Calculated properties

Crystal & Space group & System & Functional & Remark & Result \\
\hline
monoclinic HfO$_2$ & P2$_1$/c & Al$_\text{Hf}$–Nb$_\text{Hf}$, charge +1, spin 1/2, about C1 symmetry, nucleus: Al with 6 O at 1.84 to 2.09 Å, part of the defect, 2.07 Å from the atom with the most spin & HSE06 hybrid DFT & a lower, rearranged state exists & net spin on the atom (in its Voronoi cell) -0.008 electrons; net s spin on the atom (in its PAW sphere) -0.002 electrons; net p spin on the atom (in its PAW sphere) -0.003 electrons; net d spin on the atom (in its PAW sphere) -0.002 electrons \\
amorphous-phase InGaZnO$_4$ & - & In atom (bonded to 4 O and 1 H; to 5 O without the defect; 1.85 Å from the defect) at an O vacancy holding one H (charge -1; as H on metal; the missing O was bonded to 2 In, 1 Ga and 1 Zn; nearest metals In at 1.8 Å, Zn at 1.9 Å, Ga at 2.3 Å, In at 2.6 Å and Zn at 3.0 Å) & r2SCAN meta-GGA & such values missed their lab check, which had only other elements; a learned potential made the glass; it may ionize in a larger cell; metals trap two of the electrons, and in HSE06 such forms are almost never as stable as charge +1; the sign means little, as η is near 1 & quadrupole coupling C_Q of ¹¹⁵In 198 MHz; field-gradient asymmetry η 0.97 \\
Ti2AlN & P63/mmc & In migration by the vacancy mechanism, on Al's site, paired with a vacancy of Al & r2SCAN meta-GGA & - & magnetic moment of In (at the transition state) 0 μB; relaxation volume (at the transition state) 7.1 Å³; shortest In-Ti distance (at the transition state) 2.83 Å; shortest In-Al distance (at the transition state) 2.99 Å \\
PtAl$_2$ & Fm$\bar{3}$m & free-standing (110) slab, 0.42 nm thick,, 2 atomic layers, 300 K, current along [1-10] & RPBE on rescaled r2SCAN geometries & not checked against measurements & ballistic conductance per width 5.40 G₀/nm; ballistic conductance per cross-sectional area 0.990 ×10¹⁵ S/m²; ratio to the bulk's ballistic conductance per area 1.14; ratio to the bulk's conductivity (at the same constant relaxation time) 0.773 \\
HfZrO$_4$ & Pc & C$_\text{O}$ defect, on the O site with 1 Hf + 2 Zr neighbours at a mean 2.11 Å, net spin 0 μB at charge 0 and 1 μB at charge -1, in a metastable form at charge -1 & DD-r2SCAN & one charge is never the lowest (negative U); a lower electronic state was found; from an extrapolated curve; such values missed their lab check & relaxation energy (charge -1, from the geometry of charge 0) 3.31 eV \\
monoclinic ZrO$_2$ & P2$_1$/c & Sr$_\text{Zr}$–Ta$_\text{Zr}$, charge -2, spin 1/2, about C1 symmetry, nucleus: Ta with 7 O at 1.95 to 2.27 Å, part of the defect and with the most spin & HSE06 hybrid DFT & transition-metal guests' couplings missed their lab check; the orbital term is left out, and may be large; the isotropic part lacks core polarization; in a test radical the isotropic part was over 25% off the all-electron value & axial ¹⁸¹Ta hyperfine coupling b (A∥ = a + 2b) -67.1 MHz \\
bixbyite In$_2$O$_3$ & - & Mg$_\text{In}$–V$_\text{In}$, on the In site with 6 O neighbours at a mean 2.18 Å and the In site with 6 O neighbours at a mean 2.19 Å, net spin 2 μB at charge 0 and 1 μB at charge -1 & DD-r2SCAN & one vibration describes it poorly; such values missed their lab check & Huang Rhys factor (charge 0, from the geometry of charge -1) 50; effective phonon energy (charge 0, along the 0/-1 configuration coordinate) 25 meV; effective phonon energy (charge -1, along the 0/-1 configuration coordinate) 29 meV \\
diamond cubic Si & Fd$\bar{3}$m & As$_\text{Si}$–Te$_\text{Si}$, net spin 1 μB at charge +2 and 0 μB at charge +1 & r2SCAN meta-GGA & it has rearranged away from the named sites; the pair isn't bound at some charges; one charge would lose its carrier to a band & mass-weighted displacement ΔQ between the charge states (+2/+1) 5.89 amu^½ Å; largest displacement of an atom between the charge states (+2/+1) 0.61 Å \\
C_i near the SiO$_2$/4H-SiC(1$\bar{1}$00) interface & - & 1.2 Å into the amorphous SiO2 from interface 2, bonded to 1 C + 3 Si at charge +2, bonded to 4 Si at charge -2 & HSE06 hybrid DFT & one site in one model; the defect moves or rebonds away from this site; this method missed its lab check & isotropic C-13 hyperfine coupling of the atom with the most spin (charge state -1) 78.3 MHz \\
monoanion [WF$_5$(H$_2$O)]⁻ in water solution & - & octahedral, triplet & B3LYP-D4/C-PCM with 12 explicit outer waters & - & mean bond length from W to F 1.980 Å; mean bond length from W to water 2.114 Å; number of hydrogen bonds donated to the outer waters 2; number of hydrogen bonds accepted from the outer waters 6 \\
Ti(OH)$_3$-OTi(OH)$_3$ + 2 HF reaction (aqueous, Ti-O cleavage, TiO$_2$ cluster model) & - & 3 further explicit waters, etchant at 1 mol/L, its parts already together, a path on which the metal first binds the new group & ωB97M-V/C-PCM//B3LYP-D4 & this method missed its lab check; the metal has fewer neighbors than in many solids, so may react far more easily than its film; the metal may hold too few waters; ωB97M-V's barriers on metals are below measured ones; forms with a further bridge, which can be much lower, were left out & log10 of the Eyring rate per bond in s⁻¹ (25 °C, 1 mol/L of preassociated etchant) 2.4 \\
zincblende GaP & F$\bar{4}$3m & B$_\text{i}$ defect, charge +1 & HSE06 hybrid DFT & from a small supercell, whose images affect the defect strongly & distance from B to P (the 2 nearest P) 1.88 Å; stretching force constant between B and P (the 2 nearest P) 13.6 eV/Å²; distance from B to Ga (the nearest Ga) 1.96 Å; stretching force constant between B and Ga (the nearest Ga) 14.5 eV/Å² \\
reaction [CH3][N]1[SiH]2[N]([CH3])[C]12[CH3]* → cyclo[C(CH3)N(CH3)SiHN(CH3)]* on Ni/Si-terminated NiSi(010) (axes b < a < c) & - & - & harmonic transition-state theory on RPBE//rev-vdW-DF2 & it probably has a faster way to split; an earlier saddle may be higher; further bonds break past the saddle & log10 of the backward rate constant in s⁻¹ (300 °C) 13.1; log10 of the reaction probability per collision from the gas (300 °C) 0.0 \\
Ti(CH$_3$)Cl$_3$ + HCOOH → Ti(HCOO)Cl$_3$ + CH$_4$ (gas-phase protonolysis) & - & - & PBE0-D3(BJ)//ωB97X-D3(BJ) & the same calculation in ωB97M-V missed its lab check on activation energies & activation enthalpy at 298 K (from separated reactants, singlet path) 16.8 kJ/mol \\
zincblende CdTe & F$\bar{4}$3m & V$_\text{Te}$–V$_\text{Te}$, in its lowest form at each charge & HSE06 hybrid DFT & not checked against measurements & lowest principal value of the elastic dipole (positive if it expands the crystal) (charge 0) -11.0 eV; middle principal value of the elastic dipole (positive if it expands the crystal) (charge 0) -7.3 eV; highest principal value of the elastic dipole (positive if it expands the crystal) (charge 0) -4.8 eV \\
wurtzite AlN & P63mc & C on N's site next to C on N's site, charge +3, spin 1/2, about Cs symmetry, nucleus: Al with 4 N at 1.87 to 1.91 Å, 3.8 Å from the atom with the most spin, mean of 2 alike & PBEsol on HSE06 geometries & the isotropic part lacks core polarization & isotropic ²⁷Al hyperfine coupling a 5.55 MHz; axial ²⁷Al hyperfine coupling b (A∥ = a + 2b) 0.46 MHz \\
aqueous cleavage of the Si-O bond of Si(OH)3-OH by water (helped by NH4⁺) & - & 3 further explicit waters, etchant at 1 mol/L, associative path & DLPNO-CCSD(T)/CBS//B3LYP-D4 plus ωB97M-V/SMD solvation & this method missed its lab check; the change with temperature is unreliable & log10 of the Eyring rate per bond in s⁻¹ (80 °C, 1 mol/L of etchant) -3.7 \\
the gas-phase reaction W(CO)5(NH3) → W(CO)5 + NH3 & - & - & a collision-limit estimate on ωB97M-V//PBE0-D3(BJ) & not checked against measurements & log10 of an upper bound on the high-pressure rate constant in s⁻¹ (200 °C) 2.2; log10 of an upper bound on the high-pressure rate constant in s⁻¹ (300 °C) 4.8; log10 of an upper bound on the high-pressure rate constant in s⁻¹ (400 °C) 6.6 \\
wet-etch step in which H$_3$PO$_4$ in water breaks the Mo-O bond of the MoO$_3$ cluster model MoO$_2$(OH)-OMoO$_2$OH & - & 2 further explicit waters, etchant at 1 mol/L, a path on which the metal first binds the new group & ωB97M-V/C-PCM//B3LYP-D4 & this method missed its lab check; includes the metal's uptake of water; the metal may hold too few waters; forms with a further bridge, which can be much lower, were left out & Gibbs energy of the product complex relative to the separated reactants (25 °C) -24.3 kJ/mol \\
In-Zn-O in the amorphous phase (In:Zn at. ratio 1:5) & - & O atom (bonded to 3 In and 1 Zn; 3.24 Å from the defect) at an O vacancy (charge 0; the missing O was bonded to 2 In and 2 Zn; nearest metals In at 1.2 Å, Zn at 2.0 Å, In at 2.5 Å, Zn at 2.7 Å and Zn at 3.6 Å) & HSE06 on r2SCAN geometries & such values missed their lab check; a learned potential made the glass & quadrupole coupling C_Q of ¹⁷O -2.63 MHz \\
reaction Ni(tmeda)Cl2* → NiCl2* + tmeda* on Al/Ni-terminated NiAl(110) precovered with 21.9 Ni per nm² & - & 1.64 nm² cell, tmeda: tetramethylethylenediamine & r2SCAN+rVV10//rev-vdW-DF2 & the same calculation in rev-vdW-DF2 missed its lab check on clean surfaces' barriers; may include the slab's own magnetism; the path may rise further; only an estimate, as no saddle converged; may be bound too weakly, as this method favours another spin; the top lies below the separated reactants or products & energy of the transition state relative to the gas-phase reactant -2.45 eV \\
adsorbate-free Ir(111) surface & - & ordered monolayer of the phosphonic acid C11H25O3P (R-PO(OH)2 → RPO3H* + ½ H2, R = undecyl), 3.93 molecules per nm², 1 per cell & BEEF-vdW on rev-vdW-DF2 geometries & not checked against measurements & work function of the uncoated surface 5.71 eV \\
one H atom on free-standing graphene with a divacancy whose 4 rim atoms are replaced by N & - & - & r2SCAN+rVV10 & barely checked against measurements & binding energy (at its deepest site, against the free atom, positive if bound) 3.96 eV; energy relative to ½ H2 (at its deepest site) -1.63 eV; energy relative to an adatom on the pristine sheet (at its deepest site) -3.11 eV \\
conversion of (acac)Al(CH$_3$CH(CH$_2$)CH$_3$)2* to (acac)Al(CH$_3$CH(CH$_2$)CH$_3$)* plus CH$_3$CH(CH$_2$)CH$_3$* on RuAl(110) terminated by both Al and Ru atoms & - & acac: acetylacetonate & harmonic transition-state theory on rev-vdW-DF2 & this method missed its lab check on barriers & log10 of the forward rate constant in s⁻¹ (200 °C) 5.3; log10 of the forward rate constant in s⁻¹ (300 °C) 6.6; log10 of the forward rate constant in s⁻¹ (400 °C) 7.5; log10 of the backward rate constant in s⁻¹ (300 °C, per site at unit coverages) 0.5; log10 of the reaction probability per collision from the gas (300 °C) 0.0 \\
surface obtained by adsorbing 7.8 HCl per nm² on the bare (101) face of anatase TiO$_2$ & - & reaction HCl(g) → HCl(surface, split or whole), 1.16 nm² cell & RPBE//r2SCAN+rVV10 & not checked against measurements; a rebuilt layer, which a real surface needn't reach & mean reaction energy (from zero up to this coverage) -0.32 eV; mean reaction energy (from 5.2 per nm² up to this coverage) 0.03 eV \\
Ca-doped antipolar orthorhombic Pbca HfO$_2$ with 6.25% Ca on the cation sites and 3.12% charge-compensating O vacancies on the O sites & - & clamped to the polar phase's (111) plane at -2% biaxial strain, in its own lowest orientation, one quasi-random Hf30Ca2O62 cell & r2SCAN+rVV10 & - & volume per cation site 32.75 Å³; mean in-plane stress (positive if tensile) -6.1 GPa \\
B1 MgO & - & Hg$_\text{Mg}$ defect, net spin 0 μB at charge 0 and 1 μB at charge -1 & HSE06 hybrid DFT & such energies were too low in their lab check & vertical photoionization energy (electron release from charge -1) 2.15 eV; vertical emission energy if radiative (hole capture at charge -1) 4.39 eV \\
Ta$_4$N$_5$ & I4/m & bound C–vacancy pair, with the vacancy on the Ta site,, C next to 1 N, host N displaced off the lattice sites & r2SCAN+rVV10 on rescaled r2SCAN geometries & not checked against measurements; a site further from the vacancy may bind it more & binding energy of interstitial C to the vacancy (positive if they attract, without zero-point energy) -0.03 eV; binding energy of interstitial C to the vacancy (positive if they attract, with zero-point energy from r2SCAN) -0.04 eV \\
carbon-doped oxide (SiCOH) with one CH3 for every three Si (amorphous Si$_{30}$C$_{10}$O$_{55}$H$_{30}$ model) & - & reaction Si-O + CH3OH → Si-OCH3 + H-O of one molecule with one Si-O bond, at one 1.63 Å bond picked for a low transition state, with the attacked Si bonded to 4 O, and the leaving O to 2 Si at an angle of 126° to the bond & r2SCAN+rVV10 & this method missed its lab check on reaction energies; the glass is a bond-switching model & free energy of reaction (each gas at 1 bar, 25 °C) 0.22 eV; free energy of reaction (each gas at 1 bar, 400 °C) 0.87 eV; free energy of reaction (each gas at 1 bar, 900 °C) 1.68 eV \\
a-SiO$_2$ functionalized with OH at 4.1 groups/nm² & - & N atom (in a molecule with no bond to the surface; bonded to 2 H and C; accepting an H bond from O, donating 2 H bonds to O) of intact adsorbed tBuNH2, coverage 0.69 per nm² & r2SCAN ΔSCF on r2SCAN+rVV10 geometries & its lab check passed, but had no case like this; one small patch, and a learned potential made the glass; the surface is metastable, as it has a lower form; at best metastable, as a reacted form is lower & core-level N 1s binding energy (from the vacuum level of the adsorbate-free surface, calibrated to one measured line) 404.80 eV \\
V_Si on Si-terminated C11b WSi$_2$(112) & - & top atoms shifted to the lowest form found in the cut's own cell & RPBE & the same calculation in r2SCAN missed its lab check on pure metals' adatoms; may depend on the cell's size; this form of the face wouldn't be stable in equilibrium & migration barrier (along [11-1]) 0.91 eV; migration barrier (across [11-1]) 0.23 eV \\
wurtzite ZnO & - & Cu$_\text{Zn}$–S$_\text{O}$, charge +2, spin 1/2, about C1 symmetry, nucleus: Cu with 2 O at 1.82 Å, 1 S at 2.18 Å and 2 Zn at 2.59 to 2.72 Å, part of the defect and with the most spin & DD-PBE0 on HSE06 geometries & transition-metal guests' couplings missed their lab check; much of the isotropic part may be the PAW potential's error; the orbital term is left out, and may be large & isotropic ⁶³Cu hyperfine coupling a -91.3 MHz \\